First-principles data

| crystal | symmetry | system | method | remark | result |
|---|---|---|---|---|---|
| Ta4CoRu7Al4 | P-43m, No. 215 | - | PET-OMat-S (machine-learned potential) | - | G_VRH 115.5 GPa; isotropic Young's modulus in the Voigt–Reuss–Hill (VRH) scheme 296.1 GPa; maximum zone-centre phonon frequency ω_max of the modelled cell 351.7 1/cm; enthalpy of mixing ΔH_mix from the Fm-3m end members TaCo2Al and TaRu2Al 13.82 meV atom⁻¹; Poisson's ratio (Hill) 0.281; longitudinal wave speed c_L in a polycrystal 5.784 km/s |
| CsNiC3N3S3 | P21/c, No. 14 | neutral missing N atom (site 2 of 3), 44-atom supercell | HSE06 | - | avg. 1NN radial relaxation around the defect (+ outward, − inward) -1.126 angstrom; maximum change in position of a host atom 1.272 angstrom |
| Li4NbFe3O12 | P2, No. 3 | Mn at the Fe position (site 2 of 3), site fraction 1/6 | PBEsol+DMFT | not the ground state | largest local d moment surviving at long times in the paramagnet 2.840 Bohr magnetons; largest unscreened (instantaneous) d-shell local moment 3.106 Bohr magnetons |
| W | Pm-3n | Al substituting for W (12-fold site), 1 in 32 | PBEsol | - | density of electronic states g(E) within roughly 0.4 eV on either side of the Fermi level 0.464 states/eV per atom |
| Ag2In2Se3S | Pc, No. 7 | - | MACE-MPA-0 (machine-learned potential) | - | E_form -0.44 eV/atom |
| Ta8Nb | I4/mmm, No. 139 | - | PBEsol | without LO-TO splitting | maximum zone-center phonon frequency (no LO-TO splitting) 175 1/cm |
| PbAl2ZrO6 | P-3m1, No. 164 | - | HISS+SOC | - | calculated minimum direct energy gap 2.873 eV; orientationally averaged effective hole mass (harmonic average) 1.599 mₑ |
| TiCu2 | Cmcm, No. 63 | (100) face, 3.9 Å thick film | r2SCAN+D3(BJ)-ATM | - | E_surf 2.30 J m⁻² |